Computed values

1. Ti-Au compound TiAu4 (C2/m): r2SCAN a-axis lattice constant 9.226 angstrom, b lattice parameter 3.980 angstrom, lattice parameter c 6.525 angstrom
2. Ca-Mg-Y compound Ca5Mg4Y (P4/mmm): PBEsol average DOS within approximately ±0.2 eV of the Fermi level 1.185 states/eV per atom, Voigt–Reuss–Hill shear modulus 11.71 GPa, modulus of elasticity (Hill average) 30.60 GPa, elastic tensor component C11 33.42 GPa, elastic tensor component C12 21.50 GPa, elastic tensor component C13 24.78 GPa